compound; space group; case; functional; remark; result
trigonal Ca2Zn2S3Se; P3m1; -; PBE; -; "directionally averaged hole effective mass (harmonic mean) 0.481 m0; shear modulus (VRH average) 6.06 GPa; Young's modulus E in the Hill approximation 17.42 GPa; C11 62.89 GPa; C12 34.66 GPa"
rhombohedral Bi2PbHfO6; R-3; at 3 GPa; PBEsol; doubtful; directionally averaged hole effective mass (harmonic mean) 1.527 m0
hexagonal titanium orthosilicate; P63mc; -; PBEsol; doubtful; directionally averaged hole effective mass (harmonic mean) 1.767 m0
rhombohedral perovskite rubidium germanium iodide; -; -; r2SCAN; -; directionally averaged hole effective mass (harmonic mean) 0.147 m0
K2CaC2O6; R-3m; +4.5% uniaxial strain along [1-100]; PBEsol+D3; doubtful; directionally averaged hole effective mass (harmonic mean) 2.314 m0
W4S3Se5; P3m1; +0.75% uniaxial strain along [0001]; LDA; -; directionally averaged hole effective mass (harmonic mean) 0.712 m0
tetragonal Sr2ZrHfO6; I4/m; -; PBE; doubtful; directionally averaged hole effective mass (harmonic mean) 2.241 m0
HfSiO4; I41/amd; -; r2SCAN; -; directionally averaged hole effective mass (harmonic mean) 2.361 m0
orthorhombic ScSn2BiO6; Imm2; -4.5% biaxial strain in the (001) plane; PBE; -; "directionally averaged hole effective mass (harmonic mean) 1.216 m0; elastic strain energy 33.53 meV atom⁻¹; direction-averaged in-plane stress σip (positive for tension) -6.774 GPa"
Sc2GaAlO6; Cm; +1.5% uniaxial strain along [100]; SCAN; doubtful; directionally averaged hole effective mass (harmonic mean) 2.041 m0
tetragonal barium titanate; P4mm; -0.5% uniaxial strain along [001]; vdW-DF-cx; doubtful; directionally averaged hole effective mass (harmonic mean) 1.148 m0
tetragonal PZT 50/50; P4mm; +2.4% biaxial strain in the (001) plane; PBEsol; -; "directionally averaged hole effective mass (harmonic mean) 0.550 m0; elastic strain energy 8.890 meV atom⁻¹; direction-averaged in-plane stress σip (positive for tension) 4.701 GPa"
LaLuAl2O6; P-3m1; -; PBEsol; -; directionally averaged hole effective mass (harmonic mean) 1.865 m0
monoclinic Ge4SSe2Te; Pm; +3.6% uniaxial strain along [100]; LDA; -; directionally averaged hole effective mass (harmonic mean) 0.745 m0
ScInAl2N4; P3m1; -2.25% biaxial strain in the (11-20) plane; PBE; -; "directionally averaged hole effective mass (harmonic mean) 0.749 m0; elastic strain energy 11.22 meV atom⁻¹; direction-averaged in-plane stress σip (positive for tension) -6.001 GPa"
In4AlP3As2; R3m; -2.4% biaxial strain in the (0001) plane; PBE; doubtful: the gap is so narrow that the bands may be inverted; directionally averaged hole effective mass (harmonic mean) 0.104 m0
rhombohedral ScInO3; R3c; -; PBEsol; -; "directionally averaged hole effective mass (harmonic mean) 1.847 m0; shear modulus (VRH average) 70.70 GPa; Young's modulus E in the Hill approximation 187.0 GPa; C11 294.9 GPa; C12 154.0 GPa"
orthorhombic Zn2Cd4SeTe5; Pmm2; -; PBEsol; -; directionally averaged hole effective mass (harmonic mean) 0.145 m0
B-tantalum pentoxide; C2/c; +2.25% biaxial strain in the (010) plane; PBEsol; -; "directionally averaged hole effective mass (harmonic mean) 2.474 m0; elastic strain energy 9.241 meV atom⁻¹; direction-averaged in-plane stress σip (positive for tension) 5.912 GPa"
trigonal strontium cerate; P3m1; -3% biaxial strain in the (0001) plane, other dimensions held; PBE; doubtful; directionally averaged hole effective mass (harmonic mean) 4.243 m0
rhombohedral Pb2Zn5S6Se; R3m; -; PBE; -; directionally averaged hole effective mass (harmonic mean) 0.545 m0
Cs4PbCl6; R-3c; -; PBE; doubtful; directionally averaged hole effective mass (harmonic mean) 4.980 m0
monoclinic magnesium zirconate; Cm; -3.6% biaxial strain in the (001) plane, other dimensions held; PBE; -; "directionally averaged hole effective mass (harmonic mean) 1.668 m0; elastic strain energy 37.92 meV atom⁻¹; direction-averaged in-plane stress σip (positive for tension) -13.97 GPa"
monoclinic BeCd2ZnSe4; Pm; +1.5% biaxial strain in the (100) plane, other dimensions held; PBE; -; "directionally averaged hole effective mass (harmonic mean) 0.272 m0; elastic strain energy 3.493 meV atom⁻¹; direction-averaged in-plane stress σip (positive for tension) 1.579 GPa"
trigonal Pb2HgI6; P3m1; -; PBEsol+D3; -; directionally averaged hole effective mass (harmonic mean) 0.543 m0
In2SeS; Pm; -1.2% biaxial strain in the (001) plane; PBE+D3(BJ); -; "directionally averaged hole effective mass (harmonic mean) 0.217 m0; elastic strain energy 2.163 meV atom⁻¹; direction-averaged in-plane stress σip (positive for tension) -1.013 GPa"
LaLuO3; P3m1; -; PBEsol; -; directionally averaged hole effective mass (harmonic mean) 1.149 m0
WMo2S4Se2; Cm; -0.75% uniaxial strain along [010]; GFN1-xTB (tight binding); -; directionally averaged hole effective mass (harmonic mean) 1.289 m0
monoclinic Ca2ZnCl6; C2/m; -; optB88-vdW; -; directionally averaged hole effective mass (harmonic mean) 1.076 m0
trigonal CsRbSnF6; P3m1; -1% biaxial strain in the (10-10) plane; GLLB-SC; -; directionally averaged hole effective mass (harmonic mean) 2.586 m0
bismutocolumbite (bismuth niobate); -; -; WC; -; directionally averaged hole effective mass (harmonic mean) 2.169 m0
rhombohedral K3SI; R3; -; r2SCAN+D4; -; "directionally averaged hole effective mass (harmonic mean) 1.718 m0; shear modulus (VRH average) 5.46 GPa; Young's modulus E in the Hill approximation 14.25 GPa; C11 18.97 GPa; C12 8.32 GPa"